Task: estimate the DFT-r2SCAN result for Na2KPS4 [I-42m].
Answer: hole conductivity effective mass (directional harmonic mean) 1.499 m0